When MgTiN2 (R-3m, no. 166) is calculated with r2SCAN, the volume per atom is 9.8 Å³/atom.
We ran HSE06 on CaY4ReIr2AlH24 (R3m, no. 160) and found that its theoretical direct band gap is 2.89 eV.